First-principles data

When Hf3Ni4 [#148] is calculated with DFT (PBE), the electronic density of states near the Fermi level (within about 0.4 eV) is 0.672 states/eV per atom.
When HfSe8W3 [#1] is calculated with DFT (PBEsol), the electronic density of states near the Fermi level (within about 0.4 eV) is 0.520 states/eV per atom.